Within DFT-HSE06, the (010) surface plane of ZrCa₂O₄ [#55] (slab thickness = 14.7 Å) is found to have a computed energy gap of 4.66 eV. The (100) surface plane of Sn₂Zn₂GeO₈ [#12] (slab thickness = 10.4 Å) was studied in DFT-r2SCAN, where its CBM depth below vacuum equals 5.13 eV. The (110) surface plane of SnZn₂Mg₃ [#123] (slab thickness = 4.7 Å) was studied in DFT-HSE06 (remark: doubtful), where its D(E) averaged from about 0.2 eV below to about 0.2 eV above E_F equals 0.248 states/eV per atom. Within SOGGA, Mn(Ir) in Ni₂IrLa [#160] (1/8 substitution) is found to have a D(E) averaged from about 0.4 eV below to about 0.4 eV above E_F of 0.894 states/eV per atom, a spin polarization around the Fermi energy of -0.93 %, a net magnetic moment of the simulation cell (spin only) of 2.877 Bohr magnetons and a maximum spin magnetic moment on a single atom of 2.985 Bohr magnetons. The (101̄0) surface plane of Ga₃Co₂Ti₃ [#189] (slab thickness = 11.4 Å) was studied in r2SCAN+rVV10, where its electron work function equals 4.17 eV. Zr4Nb2Fe3Zn3 [C2/m] was studied in DFT-r2SCAN (remark: doubtful: the cell and its end members may not have kept one structure), where its mixing energy relative to Nb₂FeZn and Zr₂FeZn in the P4/mmm structure equals -10.23 meV per atom. Within DFT-PBEsol, the (010) surface plane of Si₃C₂Ge [#8] (slab thickness = 7.8 Å) is found to have a D(E) averaged from about 0.2 eV below to about 0.2 eV above E_F of 0.209 states/eV per atom. Ge(Tl) (4-fold site) in tetragonal TlS [#140] (1/16 substitution) was studied in DFT-r2SCAN, where its computed widest band gap in the vicinity of the Fermi level equals 0.493 eV and its computed energy separation between the highest filled and lowest empty states equals 0.000 eV. In the lab, undoped TlS (I4/mcm) shows a band gap of 0.9 eV. Cu2STe [I-42d] was studied in WC, where its D(E) averaged from about 0.2 eV below to about 0.2 eV above E_F equals 0.688 states/eV per atom. In3GaAl8As12 [Cm] was studied in DFT-HSE06, where its computed energy gap equals 1.99 eV. The (100) surface of CaVAs2O8 [C2/m] (8.0 Å film) was studied in DFT-r2SCAN, where its CBM depth below vacuum equals 6.51 eV. La substituting for Nb (7-fold site) in Nb5Se4 [I4/m] (1 in 15) was studied in DFT-r2SCAN, where its lattice parameter a equals 10.05 Å, its c-axis lattice parameter equals 3.540 Å, its ⟨d_NN⟩ (dopant site, 7-fold coordination) equals 2.897 Å and its atomic volume change ΔΩ/Ω_0 equals 4.769 %. V(Si)⁰ (site 2 of 4) in AlZn₂Sr₄Si₅ [#187] (36 atoms per supercell) was studied in DFT-r2SCAN, where its average outward displacement of the defect's nearest neighbors equals 0.106 Å and its maximum host-atom displacement Δr_max equals 0.106 Å. The (100) surface plane of Bi₂Sc₂Sr₂S [#139] (slab thickness = 4.9 Å) was studied in DFT-r2SCAN, where its specific surface energy equals 0.63 J m⁻². Within SevenNet-l3i5 (machine-learned potential), Ni₃CoRh₁₂ [#123] is found to have an incompressibility of 262 GPa. Within sX-LDA, the (101) surface plane of Al₂ZnSe₄ [#121] (slab thickness = 9.7 Å) is found to have a CBM depth below vacuum of 4.06 eV. Within DFT-r2SCAN, Pd₅YCaGe₂ [#123] is found to have a lattice parameter a of 4.233 Å and a c-axis lattice parameter of 8.925 Å. The (112̄0) surface plane of AlCrF₆ [#148] (slab thickness = 5.0 Å) was studied in DFT-PBEsol, where its magnetization M equals 0.38 μB/atom. Ge(B) in NaBC [#187] (1/12 substitution) was studied in DFT (LDA), where its computed energy separation between the highest filled and lowest empty states equals 0.000 eV. Within DFT-r2SCAN, V(O)⁰ (3-fold site) in MnLiPO₄ [#63] (28 atoms per supercell) (remark: not the ground state) is found to have a net magnetic moment of the simulation cell (spin only) of 20 Bohr magnetons and a maximum spin magnetic moment on a single atom of 4.402 Bohr magnetons. Cr(Ti) in rock-salt TiN [#225] (1/16 substitution) was studied in r2SCAN+rVV10, where its substitutional energy equals 2.54 eV. Within DFT-HSE06, the (010) surface plane of PdY₂Ge [#38] (slab thickness = 5.8 Å) is found to have a D(E) averaged from about 0.2 eV below to about 0.2 eV above E_F of 0.730 states/eV per atom. Within DFT-r2SCAN, TaMoAs₃ [#12] is found to have a cell volume per atom of 18.4 Å^3/atom. Within DFT-HSE06, Al₂CuAg₂ [#166] is found to have a computed energy gap of 0.00 eV. A neutral Ta vacancy (next to 8 Ru, 4 Ta and 2 Ti) in TiTaRu2 [Cmmm] (24-atom cell, from the pure elements) was studied in r2SCAN+SOC, where its formation enthalpy equals 1.21 eV. Within DFT-PBEsol, the (100) surface of LiSrBi [P4/nmm] (7.2 Å film) is found to have an average nearest-neighbor distance ⟨d_NN⟩ of 2.911 Å, a z_max − z_min of the slab's atomic positions of 7.020 Å and a shortest interatomic contact of 2.644 Å. Within DFT-r2SCAN, Mn2CoBi3S6 [C2/m] (remark: doubtful) is found to have an incompressibility of 73 GPa. Within DFT-PBEsol, Au(Al) in AlB₂ [#191] (12.5% Au substitution) is found to have a D(E) averaged from about 0.4 eV below to about 0.4 eV above E_F of 0.153 states/eV per atom. The (0001) surface plane of FeMn₃ [#194] (slab thickness = 11.7 Å) was studied in DFT-PBEsol, where its specific surface energy equals 3.10 J m⁻². Within PET-OMat-S (machine-learned potential), Sn₂Zn₂Sr₃ [#71] is found to have a cell volume per atom of 31.6 Å^3/atom. Within HSE06+D3(BJ), Bi(Sb) (next to 6 Te) in Sb₄S₃SeTe₂ [#8] (1/12 substitution) is found to have a computed widest band gap in the vicinity of the Fermi level of 0.535 eV and a computed energy separation between the highest filled and lowest empty states of 0.535 eV. Within DFT-r2SCAN, the (100) surface plane of SnIr₂LaSb [#129] (slab thickness = 6.6 Å) is found to have an average nearest-neighbor distance ⟨d_NN⟩ of 2.691 Å, a z_max − z_min of the slab's atomic positions of 4.968 Å and a shortest interatomic contact of 2.532 Å.